First-principles data

Q: What does PBEsol on r²SCAN geometries give for aluminum-site vanadium in Ti2AlN (space group P63/mmc, #194)?
A: The local magnetic moment on V is 0 Bohr magnetons.